Relaxed structures from a DFT study of Ba on Hf's site next to C on O's site in HfO2 (P21/c); on the O site with 3 Hf at a mean 2.08 Å

They can include metastable forms, forms that only their symmetry keeps from distorting, and reference structures, such as a clean host or a free molecule. Many lattices were held, and may come from another functional. Learned potentials proposed many of the starting structures, and made any amorphous part.

A supercell with the defect (1 Ba, 1 C, 47 Hf and 95 O atoms, charge +1, net moment 1 μB), relaxed in HSE06:
144
Lattice="-4.2489 10.3633 -5.2169 4.2489 10.3633 5.2169 11.0918 -5.1816 -5.2374" pbc="T T T"
O 6.119 6.575 -7.838
O 6.423 3.718 -7.681
O 6.706 9.052 -7.739
C 9.19 2.574 -7.533
O 8.749 1.265 -7.203
O 3.327 6.051 -7.042
O 8.473 11.254 -7.046
Hf 5.063 5.011 -6.783
Hf 5.102 10.117 -6.767
O 8.571 5.958 -6.664
Hf 7.079 2.39 -6.292
O 9.121 3.317 -6.347
Hf 7.303 7.523 -6.304
Hf 2.213 7.573 -6.32
O 8.964 -1.577 -5.991
O 3.901 3.471 -5.995
O 9.046 8.623 -6.047
O 3.91 8.651 -6.015
O -1.364 8.836 -5.706
O 10.804 -3.852 -5.458
O 10.859 1.282 -5.369
O 5.683 1.238 -5.332
O 0.64 6.429 -5.343
O 5.733 6.413 -5.291
O 10.945 6.512 -5.252
O 0.61 11.607 -5.314
O 5.717 11.603 -5.347
O 10.836 11.557 -5.35
O 6.232 3.899 -5.112
O 1.091 9.066 -5.115
O 6.22 9.091 -5.128
O 8.061 1.698 -4.521
O 2.943 6.903 -4.433
O 2.917 12.07 -4.439
O 8.017 12.059 -4.443
O -2.168 12.408 -4.412
O 7.994 6.996 -4.329
Hf -0.433 13.244 -4.169
Hf 4.637 13.164 -4.162
Hf 9.679 13.171 -4.167
Hf 9.836 -2.443 -4.13
Hf 9.789 2.745 -4.119
Hf 4.632 2.799 -4.118
Hf -0.412 7.784 -4.145
Hf 4.659 7.987 -4.139
Hf 9.732 8.007 -4.119
Ba -2.926 10.257 -3.778
Hf 11.97 10.527 -3.786
Hf 6.906 0.187 -3.681
Hf 12.011 0.218 -3.71
Hf 1.836 5.37 -3.709
Hf 6.881 5.402 -3.712
Hf 1.739 10.568 -3.713
Hf 6.84 10.576 -3.712
Hf 6.859 15.772 -3.727
O 8.625 4.317 -3.552
Hf 12.019 5.431 -3.649
O 8.602 -0.909 -3.397
O 3.522 4.325 -3.413
O 3.433 9.474 -3.407
O 8.591 9.525 -3.425
O 3.464 14.652 -3.417
O 8.526 14.681 -3.434
O 10.41 1.338 -2.754
O 5.306 1.314 -2.713
O 0.314 6.433 -2.723
O 5.319 6.532 -2.718
O 10.407 6.526 -2.723
O 10.491 11.615 -2.713
O 0.108 11.684 -2.701
O 5.287 11.699 -2.744
O 5.299 16.894 -2.742
O 0.473 9.077 -2.568
O 5.784 -1.327 -2.498
O 0.701 3.835 -2.491
O 5.816 3.841 -2.523
O 10.874 3.841 -2.519
O 5.764 9.044 -2.517
O 10.907 9.038 -2.503
O 0.699 14.226 -2.491
O 5.774 14.211 -2.511
O 2.583 16.514 -1.91
O 2.506 0.865 -1.783
O 7.641 0.878 -1.844
O 7.609 6.021 -1.824
O 2.559 6.085 -1.806
O 12.737 6.109 -1.834
O 2.457 11.248 -1.832
O 7.612 11.251 -1.835
Hf 9.334 4.975 -1.552
Hf 4.235 15.342 -1.569
Hf 4.208 -0.228 -1.5
Hf -0.798 4.91 -1.504
Hf 4.276 4.99 -1.53
Hf 9.302 10.133 -1.546
Hf 4.212 10.173 -1.542
Hf -0.915 15.327 -1.536
Hf -0.744 10.344 -1.328
Hf 1.37 2.39 -1.066
Hf 6.444 2.37 -1.106
Hf 11.522 2.383 -1.096
Hf 1.355 7.55 -1.096
Hf 6.438 7.556 -1.107
Hf 11.566 7.588 -1.071
Hf 1.389 12.806 -1.068
Hf 6.45 12.753 -1.091
Hf 1.281 17.896 -1.11
O 8.164 3.441 -0.858
O 3.122 3.49 -0.875
O 13.114 3.549 -0.791
O 2.998 8.704 -0.798
O 8.136 8.657 -0.808
O 3.045 13.894 -0.77
O 9.991 6.444 -0.138
O 4.872 6.471 -0.108
O 4.872 11.639 -0.141
O 0.048 19.252 -0.077
O 10.421 3.931 0.096
O 0.254 3.962 0.098
O 5.409 3.959 0.08
O 0.186 9.138 0.137
O 5.339 9.122 0.08
O 10.445 9.112 0.11
O 0.254 14.273 0.116
O 5.371 14.292 0.112
O 2.141 17.055 0.62
O 7.206 6.882 0.735
O 2.048 6.946 0.777
O 12.313 6.909 0.781
O 2.129 12.079 0.792
O 7.185 12.064 0.808
Hf 3.79 8.009 1.074
Hf 8.893 7.985 1.073
Hf 3.818 13.171 1.1
Hf 6.024 5.427 1.508
Hf 5.995 10.569 1.527
O 2.689 4.439 1.765
O 2.594 9.482 1.835
O 7.677 9.407 1.897
O 2.591 14.644 1.895
O 4.448 6.536 2.497
O 4.465 11.686 2.454
O 4.933 9.041 2.677
Hf 3.349 10.15 3.702
